First-principles data

HgTe (mercury telluride) (space group I-4m2), (100) slab, 8.8 Å thick film; r²SCAN+rVV10 (remark: doubtful: it includes the strain energy of another functional's geometry); γ_surf 0.3 J/m²
ReAg2Cl6 (space group R-3); DFT-PBEsol (remark: not the ground state); largest on-site spin moment 2.461 μB
Sc4HfZrO10 (space group Amm2); DFT-r2SCAN; density ρ 4.683 g/cm³; ⟨d_NN⟩ 2.043 Å; a 10.51 Å; unit cell dimension b 3.940 Å; lattice constant c 10.44 Å; average bond length from Sc to its 6 closest atoms 2.131 Å
cubic perovskite cesium zinc trifluoride; PBEsol+U; theoretical energy gap 4.5 eV
Th8Cd3Cu (space group P422); DFT-r2SCAN; average volume per atom 29 A^3/atom
PtZnO2 (space group P4/nmm), sheet, 1 layer; rev-vdW-DF2; electron band mass 0.17 mₑ
W3MoSe6Te2 (space group Pmm2), I substituting for Te, 1 in 4; DFT-r2SCAN (remark: doubtful: it includes the strain energy of another functional's geometry); ΔE_sub 1.3 eV
SnSi5GeC5 (space group Pm); DFT-r2SCAN; formation enthalpy 0.2 eV per atom
SnBi (space group Imm2), Va_Sn (q = 0) defect, biaxially strained by +2.4% in the (100) plane, cell of 32 atoms; DFT-PBEsol; mean outward NN displacement Δr around the defect -0.096 Å; maximum host-atom displacement 0.307 Å
Ga5P3As2 (space group R3m); HSE03; theoretical minimum direct band gap 1.584 eV [experimental value: GaP0.6As0.4 (alloy, F-43m): smallest direct gap 2.16 eV (polycrystal, 1e+17 carriers per cm³, 300 K, electroreflectance)]
MgZnV2F10 (space group C2); DFT-r2SCAN; formation enthalpy -3.2 eV per atom
ZnSc2N2F2 (space group F-43m); DFT-PBE; Poisson's ratio (Hill) 0.331; polycrystalline P-wave velocity 6.130 km s⁻¹; speed of sound (shear waves, polycrystal) 3.080 km s⁻¹; Debye temperature derived from elastic moduli 433.0 K
HfTaRu2O8 (space group C2/m); SevenNet-0 (machine-learned potential); average volume per atom 12 A^3/atom
(10-10)-oriented Ga2InN3 surface (space group P-3m1), 5.3 Å thick film; DFT-PBEsol; electron work function 3.7 eV
ZrPtSi (space group Pnma), Va_Zr (q = 0) defect, vs. pure elements, 24 atoms/cell; DFT-PBE; formation energy 3.8 eV
ZrSn3S8 (space group R-3m), Se_S defect (next to 3 Sn), 1 out of 16; DFT-PBEsol; ΔE_sub 0.2 eV